Calculated properties

r2SCAN meta-GGA predicts that the hydrogen–carbon complex ($\mathrm{H_{i}}$–$\mathrm{C_{O}}$) in m-HfO$_{2}$ (O sublattice position coordinated by 3 Hf atoms, mean separation 2.08 Å, total spin magnetization 1 μB (charge state +2), 0 μB (charge state +1)) (remark: it has rearranged away from the named sites; one charge is never the lowest (negative U); such barriers missed their lab check, and real ones can be far lower) has a classical capture barrier from the configuration-coordinate curves (electron capture at charge +2) of 0.94 eV and a Marcus capture barrier (electron capture at charge +2) of 0.73 eV.
DD-r2SCAN predicts that interstitial cobalt ($\mathrm{Co_{i}}$) in alpha-Al$_{2}$O$_{3}$ (total magnetic moment 0 μB for q = -1 and 1 μB for q = -2) (remark: a lower electronic state was found; the carrier changes its orbital on the way; one vibration describes it poorly; from an extrapolated curve; such barriers missed their lab check, and real ones can be far lower) has a classical capture barrier from the configuration-coordinate curves (electron capture at charge -1) of 0.54 eV, a Marcus capture barrier (electron capture at charge -1) of 0.25 eV and a Marcus capture barrier (hole capture at charge -2) of 2.15 eV.
r2SCAN meta-GGA predicts that calcium on the zirconium site ($\mathrm{Ca_{Zr}}$) in monoclinic O$_{2}$Zr (No. 14) (total magnetic moment 1 μB for q = -1 and 0 μB for q = -2) (remark: one charge is never the lowest (negative U); the host also self-traps holes; from an extrapolated curve; such barriers missed their lab check, and real ones can be far lower) has a classical capture barrier from the configuration-coordinate curves (hole capture at charge -2) of 0.07 eV and a Marcus capture barrier (hole capture at charge -2) of 0.10 eV.
HSE06 hybrid DFT gives interstitial iron ($\mathrm{Fe_{i}}$) in α-quartz O$_{2}$Si (total magnetic moment 4 μB for q = 0 and 3 μB for q = -1) (remark: the carrier changes its orbital on the way; one vibration describes it poorly; from an extrapolated curve; such barriers missed their lab check, and real ones can be far lower) a classical capture barrier from the configuration-coordinate curves (electron capture at charge 0) of 0.08 eV.
HISS gives the vacancy–aluminum complex ($\mathrm{Vac_{O}}$–$\mathrm{Al_{Ga}}$) in GaInO$_{4}$Zn (No. 10) (ordered cations, at the O site with nearest neighbours 1 Ga + 3 In (d$_{avg}$ = 2.15 Å), spin moment 0 μB in the +2 charge state and 1 μB in the +1 charge state) (remark: one charge is never the lowest (negative U); the pair isn't bound at some charges; from an extrapolated curve; such barriers missed their lab check, and real ones can be far lower) a classical capture barrier from the configuration-coordinate curves (electron capture at charge +2) of 0.07 eV, a Marcus capture barrier (electron capture at charge +2) of 0.09 eV and a Marcus capture barrier (hole capture at charge +1) of 1.55 eV.
HSE06 hybrid DFT gives cadmium on the silicon site ($\mathrm{Cd_{Si}}$) in 4H-CSi (at the h site of Si, total magnetic moment 3 μ_B for q = +1 and 2 μ_B for q = 0) (remark: such barriers missed their lab check, and real ones can be far lower) a classical capture barrier from the configuration-coordinate curves (hole capture at charge 0) of 0.05 eV and a Marcus capture barrier (hole capture at charge 0) of 0.03 eV.
DD-r2SCAN predicts that the zinc–boron complex ($\mathrm{Zn_{Si}}$–$\mathrm{B_{Si}}$) in Si (total magnetic moment 0 μB for q = -1 and 1 μB for q = -2) (remark: the pair isn't bound at some charges; such barriers missed their lab check, and real ones can be far lower) has a classical capture barrier from the configuration-coordinate curves (electron capture at charge -1) of 0.03 eV, a Marcus capture barrier (electron capture at charge -1) of 0.02 eV and a Marcus capture barrier (hole capture at charge -2) of 0.28 eV.
HSE06 hybrid DFT gives mercury on the gallium site ($\mathrm{Hg_{Ga}}$) in β-Ga$_{2}$O$_{3}$ (Ga sublattice position coordinated by 6 O atoms, mean separation 2.00 Å, total spin magnetization 2 μB (charge state +1), 1 μB (charge state 0)) (remark: the host also self-traps holes; such barriers missed their lab check, and real ones can be far lower) a classical capture barrier from the configuration-coordinate curves (hole capture at charge 0) of 0.04 eV and a Marcus capture barrier (hole capture at charge 0) of 0.03 eV.